Simulation summary

| Compound | Space group | System | Method | Atomic volume [Å³/atom] |
|---|---|---|---|---|
| Pb2Sn2N3F3 | Pmmm | - | PBE | 15.3 |
| NbTaScLuO8 | P2 | +1.5% equibiaxial strain in (010) | SevenNet-l3i5+D3(BJ) (machine-learned potential) | 12.3 |